Simulation summary

According to GGA-PBE, bismuth-IV [Cmce, no. 64] (under biaxial strain of +1.6% in the (001) plane) has a calculated band gap of 0.00 eV. Measurements on Bi (phase not stated) find a band gap of 0.8 eV (monolayer, planar honeycomb bonded to SiC(0001), topologically nontrivial gap). At the LDA level, ordered W$_{0.5}$Mo$_{0.5}$S$_{2}$ [P$\bar{6}$m2, no. 187] shows a mean electron effective mass of 0.53 m_e. According to GGA-PBEsol, WMoTe4 [P-6m2] has a mean electron effective mass of 0.44 m_e. According to GGA-PBEsol, Nb$_{2}$CN [R$\bar{3}$m, no. 166] (under biaxial strain of +1.5% in the (10$\bar{1}$0) plane) has a volume of 11.0 Å³/atom. According to r²SCAN+D3(BJ)-ATM, ordered In$_{0.5}$Al$_{1.5}$O$_{3}$ [R$\bar{3}$, no. 148] (remark: doubtful) has a hole mass (harmonic mean over directions) of 1.953 m_e. At the GGA-PBEsol level, InSc$_{5}$N$_{6}$ [C2/m, no. 12] (remark: without LO-TO splitting) shows a highest zone-center phonon frequency of 636 cm-1. According to r²SCAN, VTi$_{2}$ZrSi$_{4}$ [Pmmm, no. 47] has a density of states within about 0.2 eV of the Fermi level of 0.514 states/eV per atom. According to RPBE, MoTi$_{3}$Se$_{4}$Te$_{4}$ [P3m1, no. 156] has a density of states within about 0.4 eV of the Fermi level of 0.532 states/eV per atom. At the GGA-PBEsol level, ordered Sn$_{0.1}$Si$_{0.4}$Ge$_{0.5}$ [Imm2, no. 44] shows a lattice constant a of 3.989 Å, a lattice constant b of 4.001 Å, a lattice constant c of 28.32 Å, a density of 4.366 g/cm³ and a mean distance to the nearest neighbour of 2.424 Å. At the GGA-PBE level, PtNi3Al4 [R3] (remark: doubtful) shows a density of states within about 0.2 eV of the Fermi level of 0.257 states/eV per atom. At the HSE06@PBE level, CdSnO$_{2}$ [Cm, no. 8] shows a calculated smallest direct gap of 1.782 eV. According to revPBE, HfSrP$_{2}$ [R$\bar{3}$m, no. 166] (P = 2 GPa) has a volume of 22.6 Å³/atom. According to GGA-PBE, ordered Mg$_{0.5}$Cd$_{0.5}$Al$_{2}$O$_{4}$ [F$\bar{4}$3m, no. 216] has a volume of 10.3 Å³/atom. At the MACE-MPA-0 (machine-learned potential) level, Ba2VSbO6 [P4/mmm] shows a bulk modulus of 129 GPa. At the GGA-PBE level, Nb$_{2}$CS MAX phase [P6$_{3}$/mmc, no. 194] shows a density of states within about 0.2 eV of the Fermi level of 0.409 states/eV per atom. According to PBE+D3, Sb$_{4}$O$_{3}$S$_{3}$ [C2, no. 5] has a volume of 22.5 Å³/atom. At the PET-OMat-S (machine-learned potential) level, ZrSc$_{2}$Ba [P$\bar{6}$m2, no. 187] shows a bulk modulus of 37 GPa. According to SevenNet-l3i5+D3(BJ) (machine-learned potential), Sn$_{3}$MgO$_{4}$ [Cm, no. 8] (-1.2% [001] uniaxial strain) (remark: doubtful: it relaxed to a cell whose proportions differ from the given one's by over 8%) has an energy relative to the unstrained cell of 0.256 meV/atom and a uniaxial stress, positive in tension of -0.442 GPa. According to GGA-PBEsol, TiHfLaKO$_{6}$ [F$\bar{4}$3m, no. 216] (P = 12 GPa) has a mean electron effective mass of 0.56 m_e. According to LAK, bct tin [I4/mmm, no. 139] (under biaxial strain of -2.4% in the (110) plane) has a density of states within about 0.2 eV of the Fermi level of 0.537 states/eV per atom, a mean Fermi velocity of 15.20 10⁵ m/s and a mean in-plane stress, positive in tension of -0.694 GPa. According to SevenNet-0 (machine-learned potential), Sn$_{3}$Zn$_{3}$Pt$_{10}$ [Amm2, no. 38] (under biaxial strain of +1.2% in the (100) plane) has a volume of 16.6 Å³/atom. According to GGA-PBEsol, HgSiN$_{2}$ [P3m1, no. 156] (under biaxial strain of +1.2% in the (11$\bar{2}$0) plane) (remark: doubtful) has a density of states within about 0.2 eV of the Fermi level of 0.107 states/eV per atom. According to GGA-PBE, a 2D form of ordered VCl$_{1.5}$Br$_{1.5}$ (same cell size and shape as Ti$_{2}$Cl$_{3}$Br$_{3}$) has a mean distance to the nearest neighbour of 2.435 Å, a height between the outermost atoms of 2.837 Å and a mean distance from the V site to its 6 nearest neighbours of 2.455 Å. At the GGA-PBEsol level, TaWPt2Te8 [P2/m] shows a mean distance from the W site to its 6 nearest neighbours of 2.717 Å.